Relaxed structures from a DFT study of one Ne atom in amorphous ZnSnO3

They can include metastable forms, forms that only their symmetry keeps from distorting, and reference structures, such as a clean host or a free molecule. Many lattices were held, and may come from another functional. Learned potentials proposed many of the starting structures, and made any amorphous part.

A cell of the film with one added Ne (1 Ne, 63 O, 21 Sn and 21 Zn atoms), relaxed in r2SCAN+rVV10:
106
Lattice="10.7481 0.1436 -0.1822 0.1465 10.5261 0.0499 -0.184 0.0464 11.1782" pbc="T T T"
O 6.493 1.844 -0.014
O 1.738 6.406 0.485
Sn 4.81 8.169 0.547
Zn 6.363 5.527 0.583
O 4.598 6.199 0.677
O 0.062 1.213 0.816
O 9.333 3.947 0.842
O 5.844 9.902 0.773
O 9.285 7.079 0.873
Zn 7.918 8.652 0.908
Sn 3.156 4.973 1.139
O 3.351 1.08 1.257
O 1.556 3.634 1.388
Sn 0.363 7.553 1.407
O 8.965 10.331 1.471
Zn 5.44 1.408 1.658
O 4.364 3.43 1.956
O 1.082 9.3 1.972
O 7.063 4.985 2.212
O 3.968 8.386 2.358
Sn 10.444 0.45 2.464
Sn 2.668 2.448 2.632
Sn 8.45 3.5 2.555
O 6.787 7.902 2.638
Zn 2.846 10.053 2.574
O 6.823 2.33 3.031
Ne 9.332 8.308 2.969
O 3.239 5.46 3.101
O 1.475 1.045 3.339
O 0.773 6.796 3.269
O 9.663 2.139 3.372
O 4.591 0.296 3.51
Zn 5.284 3.634 3.731
O 9.142 5.081 3.731
Sn 7.405 6.286 3.729
Sn 5.529 9.03 3.762
Sn 2.882 7.184 3.965
O 10.394 10.045 4.255
O 3.573 2.682 4.422
O 2.609 9.089 4.46
Zn 7.038 1.426 4.755
O 6.456 4.864 4.757
Sn 0.164 5.503 4.757
O 4.89 7.421 4.765
O 1.009 3.721 4.879
O 6.976 9.927 4.921
O 8.43 7.465 4.973
Zn 3.472 0.8 5.185
Zn 0.122 1.999 5.167
O 1.954 6.224 5.513
Sn 8.947 9.453 5.467
Zn 2.774 3.987 5.721
Zn 1.25 9.532 5.716
O 8.653 0.989 5.907
O 5.891 2.455 5.923
O 1.572 0.9 6.05
O 10.204 5.881 6.465
O 4.294 4.904 6.585
O 10.58 8.821 6.565
Sn 6.32 4.253 6.705
Zn 4.589 6.855 6.672
Zn 8.496 6.726 6.799
O 4.592 10.547 6.784
Zn 6.473 9.966 7.057
O 10.523 2.629 7.203
O 6.638 6.271 7.164
O 3.182 8.074 7.174
O 8.101 8.924 7.238
Zn 1.532 6.974 7.283
O 8.16 3.74 7.443
Zn 4.886 1.827 7.593
O 3.038 2.771 7.583
Sn 8.681 1.778 7.763
Zn 10.158 4.483 7.766
Sn 1.461 1.587 7.979
O 6.826 1.004 8.258
O 1.899 5.219 8.267
Sn 3.791 9.483 8.401
O 5.543 3.542 8.53
Sn 9.723 8.736 8.539
O 9.801 0.236 8.631
Sn 3.74 4.561 8.647
O 1.943 10.249 8.613
O 5.754 8.958 8.783
O 4.618 6.373 8.936
O 8.613 7.058 8.957
O 0.721 7.606 8.954
Sn 6.527 6.945 9.124
O 4.234 0.784 9.398
O 10.366 4.805 9.729
O 1.292 2.184 9.901
O 8.879 2.295 9.852
Zn 1.134 5.94 9.851
Zn 6.961 3.249 9.963
Sn 6.071 0.217 10.068
O 7.129 5.159 10.149
Zn 1.505 9.089 10.154
O 7.937 9.704 10.22
O 3.349 8.771 10.338
O 3.353 3.97 10.551
O 10.484 9.114 10.646
Sn 9.284 0.39 10.698
Zn 3.139 1.954 10.663
Zn 8.917 5.744 10.719
Sn -0.069 3.071 11.124
O 6.442 7.539 11.07

A cell of the film with one added Ne (1 Ne, 63 O, 21 Sn and 21 Zn atoms), relaxed in r2SCAN+rVV10:
106
Lattice="10.878 0.0049 -0.1555 0.0047 10.8678 -0.1958 -0.1548 -0.1959 11.0215" pbc="T T T"
Zn 7.271 6.875 -0.073
Sn 6.363 3.447 0.024
O 10.323 9.59 0.019
O 2.485 2.178 0.41
O 6.095 5.344 0.484
Sn 6.489 9.691 0.456
Sn 9.296 4.96 0.653
O 2.552 10.061 0.677
Sn 4.386 6.425 0.892
Zn 0.603 2.688 0.974
O 3.281 4.707 0.953
Zn 0.759 10.549 1.041
O 8.116 3.378 1.067
O 5.817 7.876 1.116
Zn 9.313 8.469 1.23
O 8.632 6.599 1.599
O 5.216 10.642 1.629
O 5.419 2.816 1.747
Zn 1.103 6.962 1.722
O 10.748 1.201 1.82
O 2.976 7.789 2.001
Sn 3.375 2.967 2.114
O 7.733 9.292 2.168
O 10.14 4.309 2.335
Sn 3.495 9.902 2.439
O 10.701 8.04 2.708
Zn 5.98 1.231 2.867
O 1.507 3.012 2.909
O 4.928 6.109 2.876
O 7.897 1.258 2.987
Zn 6.353 7.878 3.031
Sn 8.735 2.992 3.054
O 3.481 1.081 3.159
O 1.739 5.786 3.183
Zn 5.647 4.359 3.329
O 1.638 10.194 3.378
Zn 8.402 10.436 3.55
Zn 9.167 6.947 3.566
Sn 0.661 1.234 3.847
O 7.43 4.223 3.832
Sn 3.336 6.92 3.846
O 4.523 8.777 3.868
O 4.005 3.556 3.98
Sn 0.565 4.472 4.113
O 10.19 10.758 4.251
O 10.29 2.74 4.362
O 7.358 7.234 4.541
Sn 0.416 9.025 4.603
O 9.886 5.524 4.723
O 5.807 1.502 4.805
Sn 3.877 1.778 5.082
O 1.896 7.718 5.141
O 7.232 10.028 5.149
Zn 7.707 5.405 5.325
O 1.842 1.894 5.365
O 9.751 8.155 5.363
O 3.988 6.111 5.515
Zn 5.22 9.598 5.546
Zn 7.246 1.076 6.001
O 1.488 4.687 5.972
O 3.741 -0.038 6.099
Sn 7.904 8.462 6.254
Zn 10.237 6.28 6.47
O 0.803 9.935 6.46
O 8.99 1.599 6.704
Zn 4.903 4.753 6.691
O 3.801 2.967 6.834
O 6.769 4.425 6.759
Sn 2.485 6.591 6.82
O 8.352 6.662 7.02
Sn 1.738 3.055 7.104
O 6.009 8.67 7.152
Sn 10.316 0.304 7.391
O 3.296 8.363 7.543
Sn 2.536 10.288 7.488
O 8.856 9.711 7.695
O 6.495 1.116 7.841
O 9.813 4.597 7.831
O 1.198 1.334 7.923
O 0.815 6.641 7.893
O 3.918 5.784 8.01
Zn 4.864 2.051 8.218
Sn 7.848 5.169 8.328
Zn 8.202 1.997 8.514
Zn 5.827 10.462 8.544
Sn 4.852 7.519 8.671
O 3.844 0.445 8.846
O 1.732 4.066 8.841
Ne 10.01 7.895 8.925
O 6.417 6.372 9.106
O 1.55 9.867 9.209
O 9.721 0.893 9.293
Sn 0.194 5.314 9.417
O 7.496 3.485 9.468
O 5.203 9.184 9.781
Sn 8.822 10.098 9.762
O 4.681 2.959 9.863
O 8.952 5.827 9.993
Zn 2.914 3.594 10.25
Zn 1.899 8.227 10.188
O 3.548 7.102 10.257
Zn 2.76 0.303 10.462
O 7.822 8.482 10.494
O 7.15 0.213 10.613
O 10.722 3.933 10.756
O 0.798 6.667 10.827

A cell of the film with one added Ne (1 Ne, 63 O, 21 Sn and 21 Zn atoms), relaxed in r2SCAN+rVV10:
106
Lattice="10.878 0.0049 -0.1555 0.0047 10.8678 -0.1958 -0.1548 -0.1959 11.0215" pbc="T T T"
Zn 7.231 6.864 -0.067
O 10.363 9.468 -0.097
Sn 6.33 3.531 0.031
Ne 9.132 1.717 0.341
O 2.523 2.198 0.405
Sn 6.491 9.69 0.432
O 6.01 5.414 0.451
Sn 9.314 5.008 0.671
O 2.59 10.06 0.692
Sn 4.329 6.476 0.916
Zn 0.768 10.523 0.859
Zn 0.658 2.73 1.017
O 3.265 4.728 0.965
O 5.787 7.913 1.141
O 7.974 3.627 1.218
Zn 9.317 8.483 1.225
O 8.624 6.624 1.621
O 5.229 10.677 1.605
O 5.418 2.84 1.743
Zn 1.105 6.977 1.736
O 0.051 1.126 1.972
O 2.968 7.8 2.032
Sn 3.387 2.985 2.12
O 7.75 9.342 2.146
O 10.161 4.303 2.337
Sn 3.506 9.923 2.456
O 10.709 8.062 2.689
Zn 6.031 1.25 2.83
O 7.957 1.302 2.932
O 1.526 3.04 2.913
O 4.919 6.122 2.888
Zn 6.35 7.911 3.029
Sn 8.728 3.066 3.128
O 3.458 1.097 3.162
O 1.746 5.797 3.198
Zn 5.645 4.387 3.333
O 1.703 10.175 3.484
Zn 8.427 10.476 3.545
Zn 9.173 6.936 3.575
Sn 0.722 1.207 3.848
Sn 3.341 6.927 3.879
O 4.532 8.792 3.879
O 4.014 3.565 3.991
O 7.377 4.177 3.974
Sn 0.59 4.47 4.128
O 10.213 10.769 4.296
O 10.326 2.724 4.353
O 7.327 7.221 4.528
Sn 0.426 9.009 4.601
O 9.887 5.498 4.716
O 5.811 1.474 4.761
Sn 3.892 1.789 5.083
O 7.246 10.025 5.132
O 1.876 7.687 5.16
O 9.732 8.124 5.301
O 1.86 1.929 5.36
Zn 7.65 5.419 5.387
O 3.979 6.129 5.558
Zn 5.219 9.614 5.56
Zn 7.224 1.084 5.984
O 1.472 4.71 6.012
O 3.754 -0.011 6.127
Sn 7.884 8.427 6.211
Zn 10.218 6.269 6.469
O 0.823 9.881 6.472
O 8.965 1.58 6.677
Zn 4.877 4.764 6.728
O 3.801 2.971 6.842
O 6.73 4.389 6.82
Sn 2.439 6.6 6.852
O 8.32 6.622 6.991
Sn 1.74 3.055 7.117
O 6.012 8.672 7.151
Sn 10.306 0.269 7.282
Sn 2.537 10.31 7.512
O 3.279 8.369 7.555
O 8.961 9.521 7.63
O 6.488 1.115 7.818
O 9.799 4.585 7.828
O 1.184 1.314 7.88
O 0.746 6.711 7.939
O 3.864 5.78 8.041
Zn 4.873 2.057 8.221
Sn 7.845 5.145 8.347
Zn 8.194 1.94 8.532
Zn 5.839 10.449 8.547
Sn 4.827 7.508 8.679
O 1.703 4.074 8.85
O 3.864 0.458 8.864
O 6.405 6.361 9.087
O 9.707 0.753 9.175
O 1.575 9.889 9.244
Sn 0.159 5.328 9.421
O 7.55 3.456 9.532
Sn 8.848 9.919 9.632
O 4.684 3.017 9.836
O 5.176 9.161 9.781
O 8.969 5.862 9.982
Zn 1.845 8.202 10.136
Zn 2.911 3.635 10.252
O 3.508 7.111 10.259
O 7.163 0.084 10.441
Zn 2.841 0.297 10.502
O 7.817 8.414 10.512
O 10.687 3.913 10.754
O 0.783 6.651 10.843

A cell of the film with one added Ne (1 Ne, 63 O, 21 Sn and 21 Zn atoms), relaxed in r2SCAN+rVV10:
106
Lattice="10.878 0.0049 -0.1555 0.0047 10.8678 -0.1958 -0.1548 -0.1959 11.0215" pbc="T T T"
Zn 7.262 6.855 -0.07
Ne 4.981 1.039 0.014
Sn 6.333 3.522 0.007
O 10.502 9.409 -0.033
O 2.463 2.237 0.356
O 6.061 5.391 0.503
Sn 6.586 9.673 0.494
Sn 9.299 4.941 0.62
O 2.578 10.093 0.638
Zn 0.57 2.652 0.933
O 3.265 4.746 0.945
Sn 4.355 6.479 0.905
O 8.075 3.404 1.07
O 5.83 7.885 1.132
Zn 9.368 8.397 1.209
Zn 0.76 10.427 1.201
O 8.638 6.556 1.593
O 5.402 2.865 1.739
Zn 1.113 6.927 1.713
O 10.75 1.165 1.795
O 5.362 10.52 1.815
O 2.963 7.802 2.012
Sn 3.346 2.997 2.092
O 7.829 9.244 2.182
O 10.14 4.285 2.31
Sn 3.525 9.903 2.41
O 10.728 8.016 2.698
Zn 5.962 1.278 2.893
O 1.486 3.002 2.897
O 4.905 6.128 2.887
O 7.884 1.273 2.982
Zn 6.334 7.888 3.046
O 3.528 1.093 3.122
Sn 8.706 3.016 3.051
O 1.745 5.776 3.187
Zn 5.625 4.379 3.323
O 1.628 10.2 3.304
Zn 9.147 6.957 3.552
Zn 8.382 10.45 3.554
Sn 0.631 1.252 3.839
O 7.406 4.247 3.834
Sn 3.323 6.928 3.873
O 4.494 8.762 3.892
O 3.975 3.572 3.961
Sn 0.546 4.478 4.104
O 10.187 10.75 4.201
O 10.263 2.749 4.366
O 7.341 7.253 4.549
Sn 0.413 9.029 4.575
O 9.869 5.533 4.703
O 5.82 1.568 4.842
Sn 3.873 1.8 5.065
O 1.875 7.723 5.153
O 7.245 10.053 5.181
O 1.832 1.899 5.35
Zn 7.677 5.422 5.328
O 9.743 8.163 5.332
O 3.949 6.104 5.547
Zn 5.239 9.596 5.535
O 3.756 -0.033 6.05
Zn 7.244 1.106 6.048
O 1.446 4.71 5.98
Sn 7.921 8.466 6.26
O 0.833 9.983 6.389
Zn 10.221 6.286 6.456
Zn 4.879 4.76 6.736
O 9 1.522 6.787
O 3.779 2.97 6.829
O 6.745 4.428 6.761
Sn 2.446 6.602 6.852
O 8.337 6.658 7.009
Sn 1.716 3.067 7.093
O 6.023 8.69 7.164
Sn 2.557 10.278 7.428
Sn 10.368 0.263 7.459
O 3.307 8.369 7.54
O 9.006 9.56 7.749
O 9.805 4.598 7.793
O 6.492 1.12 7.901
O 1.212 1.356 7.941
O 0.75 6.732 7.918
O 3.883 5.802 8.045
Zn 4.821 2.024 8.225
Sn 7.848 5.159 8.314
Zn 5.868 10.412 8.514
Zn 8.219 1.921 8.627
Sn 4.842 7.525 8.704
O 3.801 0.422 8.821
O 1.71 4.119 8.808
O 6.409 6.357 9.103
O 1.459 9.875 9.113
O 9.768 0.827 9.352
Sn 0.154 5.342 9.396
O 7.535 3.49 9.495
O 4.69 3.122 9.768
O 5.297 9.175 9.803
Sn 8.952 9.964 9.781
O 8.981 5.851 9.959
Zn 2.907 3.685 10.218
Zn 1.79 8.263 10.185
O 3.517 7.171 10.273
Zn 2.505 0.358 10.365
O 7.902 8.406 10.54
O 7.32 0.125 10.648
O 10.699 3.904 10.709
O 0.8 6.639 10.826

A cell of the film with one added Ne (1 Ne, 63 O, 21 Sn and 21 Zn atoms), relaxed in r2SCAN+rVV10:
106
Lattice="10.878 0.0049 -0.1555 0.0047 10.8678 -0.1958 -0.1548 -0.1959 11.0215" pbc="T T T"
Sn 6.317 3.492 0.004
Zn 7.236 6.85 -0.019
O 10.518 9.317 0.022
Zn 0.342 2.2 0.278
O 2.404 2.185 0.298
O 6.004 5.371 0.481
Sn 6.519 9.697 0.463
Sn 9.331 4.945 0.62
O 2.565 10.043 0.567
O 3.232 4.729 0.913
Sn 4.31 6.474 0.891
O 8.068 3.434 1.071
O 5.773 7.91 1.124
Zn 9.305 8.391 1.29
Zn 0.767 10.321 1.284
O 8.578 6.549 1.598
O 5.248 10.694 1.595
O 10.805 1.138 1.699
O 5.349 2.828 1.696
Zn 1.099 6.924 1.731
Sn 3.261 2.973 2.043
O 2.951 7.821 2.012
O 7.739 9.319 2.179
O 10.124 4.391 2.342
Sn 3.529 9.91 2.354
O 10.684 7.99 2.737
Zn 5.976 1.294 2.869
O 4.898 6.145 2.873
O 7.895 1.351 2.992
O 1.494 3.019 2.963
Zn 6.34 7.9 3.019
O 3.478 1.082 3.112
Sn 8.698 3.112 3.064
Zn 5.599 4.362 3.231
O 1.786 5.795 3.184
O 1.632 10.159 3.24
Zn 8.399 10.51 3.522
Zn 9.133 6.872 3.566
Sn 0.651 1.286 3.763
O 7.376 4.362 3.811
O 4.543 8.816 3.842
O 3.986 3.551 3.919
Sn 3.337 6.964 3.872
Sn 0.585 4.491 4.09
O 10.216 10.75 4.082
O 10.275 2.746 4.313
O 7.372 7.331 4.537
Sn 0.407 9.053 4.585
O 9.947 5.553 4.718
O 5.857 1.522 4.84
Sn 3.896 1.803 5.032
O 1.887 7.753 5.147
O 7.33 10.073 5.188
Zn 7.398 5.557 5.347
O 1.844 1.85 5.36
O 9.793 8.201 5.444
Zn 5.32 9.634 5.492
O 3.962 6.16 5.559
Ne 8.606 3.358 5.951
O 1.494 4.708 5.976
O 3.834 -0.015 6.053
Zn 7.334 1.05 6.105
Sn 7.987 8.525 6.325
O 0.91 10.051 6.345
Zn 10.183 6.288 6.467
Zn 4.771 4.75 6.75
O 3.799 2.949 6.823
O 6.632 4.54 6.811
Sn 2.416 6.618 6.842
O 9.145 1.269 7.02
O 8.296 6.678 7.011
Sn 1.735 3.048 7.066
O 6.068 8.748 7.162
Sn 2.634 10.298 7.395
O 3.303 8.378 7.554
Sn 10.593 0.126 7.768
O 9.766 4.625 7.81
O 6.545 1.147 7.9
O 0.734 6.739 7.931
O 9.116 9.524 7.943
O 1.354 1.369 8.028
O 3.826 5.813 8.066
Zn 4.864 2.016 8.212
Sn 7.813 5.194 8.342
Zn 5.927 10.421 8.521
Zn 8.293 1.905 8.682
Sn 4.806 7.524 8.723
O 3.895 0.366 8.848
O 1.694 4.108 8.784
O 1.368 9.928 9.021
O 6.389 6.396 9.143
Sn 0.146 5.324 9.39
O 7.51 3.475 9.475
O 9.924 0.874 9.658
O 4.65 2.99 9.818
O 5.275 9.18 9.784
Sn 8.96 9.976 9.922
O 8.957 5.864 9.979
Zn 2.871 3.639 10.2
Zn 1.69 8.272 10.16
O 3.466 7.201 10.276
Zn 2.75 0.313 10.411
O 7.28 0.156 10.603
O 10.656 3.838 10.649
O 7.87 8.426 10.601
O 0.776 6.603 10.841

A cell of the film (63 O, 21 Sn and 21 Zn atoms), relaxed in r2SCAN+rVV10:
105
Lattice="10.878 0.0049 -0.1555 0.0047 10.8678 -0.1958 -0.1548 -0.1959 11.0215" pbc="T T T"
Zn 7.272 6.805 -0.103
Sn 6.384 3.534 0.042
O 10.433 9.366 -0.04
O 0.429 6.255 0.205
O 2.473 2.268 0.406
Sn 6.507 9.681 0.444
O 6.007 5.412 0.463
Sn 9.546 5.115 0.615
O 2.621 10.159 0.657
Zn 0.533 2.581 0.817
Sn 4.345 6.478 0.95
O 8.147 3.576 1.034
O 3.249 4.765 0.983
Zn 0.757 10.433 1.049
O 5.771 7.919 1.141
Zn 9.309 8.428 1.25
O 8.601 6.597 1.604
O 5.254 10.684 1.607
O 10.798 1.133 1.77
O 5.42 2.886 1.761
Zn 1.127 6.961 1.818
O 2.949 7.829 2.029
Sn 3.358 3.021 2.124
O 7.753 9.331 2.151
O 10.232 4.345 2.305
Sn 3.531 9.958 2.444
O 10.703 8.05 2.734
Zn 6.01 1.286 2.843
O 7.93 1.323 2.905
O 1.508 3.005 2.916
O 4.919 6.15 2.923
Sn 8.745 3.082 2.962
Zn 6.375 7.897 3.016
O 3.513 1.118 3.156
Zn 5.651 4.391 3.332
O 1.805 5.79 3.271
O 1.649 10.202 3.344
Zn 8.403 10.509 3.525
Zn 9.172 6.925 3.56
Sn 0.662 1.251 3.816
O 7.434 4.245 3.829
Sn 3.35 6.979 3.914
O 4.533 8.82 3.872
O 4.012 3.588 4.003
Sn 0.588 4.468 4.129
O 10.2 10.768 4.223
O 10.27 2.745 4.312
O 7.364 7.258 4.522
Sn 0.411 9.045 4.607
O 9.906 5.526 4.715
O 5.837 1.487 4.797
Sn 3.906 1.806 5.081
O 1.882 7.753 5.193
O 7.28 10.047 5.161
Zn 7.673 5.419 5.315
O 1.853 1.911 5.356
O 9.767 8.143 5.378
Zn 5.282 9.661 5.528
O 3.966 6.201 5.605
Zn 7.282 1.11 6.021
O 1.483 4.714 6.018
O 3.762 -0.023 6.073
Sn 7.918 8.45 6.244
Zn 10.189 6.28 6.482
O 0.841 9.957 6.45
O 6.688 4.408 6.703
Zn 4.836 4.784 6.69
O 9.022 1.533 6.785
O 3.82 2.96 6.856
Sn 2.393 6.611 6.89
O 8.287 6.622 6.984
Sn 1.762 3.053 7.1
O 6.008 8.684 7.151
Sn 10.364 0.26 7.449
Sn 2.573 10.353 7.463
O 3.232 8.379 7.635
O 9.745 4.532 7.715
O 8.996 9.533 7.724
O 6.513 1.083 7.84
O 1.232 1.344 7.933
O 0.706 6.654 8.006
O 3.837 5.775 8.056
Zn 4.948 2.103 8.261
Sn 7.785 5.094 8.273
Zn 8.228 1.887 8.638
Sn 4.845 7.495 8.639
Zn 5.842 10.436 8.564
O 3.897 0.467 8.838
O 1.723 4.066 8.841
O 6.362 6.322 9.066
O 1.562 10.014 9.202
O 9.759 0.766 9.349
O 7.369 3.412 9.378
Sn 0.076 5.164 9.361
Sn 8.902 9.909 9.74
O 5.153 9.138 9.792
O 4.666 2.947 9.93
O 8.854 5.786 9.883
Zn 2.322 8.575 10.162
Zn 2.94 3.706 10.254
O 3.439 7.074 10.279
Zn 2.77 0.491 10.426
O 7.219 0.093 10.512
O 10.441 3.594 10.491
O 7.814 8.395 10.515
